At the r²SCAN level, rhombohedral Al5Cu3MnNi4Ti (space group R3m, rhombohedral) shows a theoretical density of 6.35 g/cm^3, an energy relative to competing phases of 31 meV/atom, a cohesive energy (E_coh) of 4.48 eV per atom and a DOS at EF of 0.42 per eV per atom. At the r²SCAN level, Mo6Os7Ir2N3 (space group Pmm2) shows a theoretical density of 16.62 g/cm^3, an energy relative to competing phases of 33 meV/atom, a cohesive energy (E_coh) of 6.89 eV per atom and a DOS at EF of 0.40 per eV per atom. At the r2SCAN+rVV10 level, orthorhombic S2Si (space group Fdd2, orthorhombic) shows a theoretical density of 2.16 g/cm^3, an energy relative to competing phases of 14 meV/atom and a cohesive energy (E_coh) of 4.40 eV per atom. In the lab, S2Si (Ibam) shows a cohesive energy of 4.21 eV per atom (heats of formation). In the lab, S2Si (orthorhombic, Ibam) shows a density of 2.04 g/cm³. According to r2SCAN+rVV10, rhombohedral GdGeIn17S9Se8 (space group R3m, rhombohedral) has a theoretical density of 4.58 g/cm^3, an energy relative to competing phases of 197 meV/atom and a cohesive energy (E_coh) of 3.41 eV per atom.